α-quartz silicon(IV) oxide, S substitutional on O (S(O)), C1 geometry, q = 0; PBEsol at r²SCAN's lattice; mean distance from S to 2 Si neighbours (for the defect's S) 2.082 Å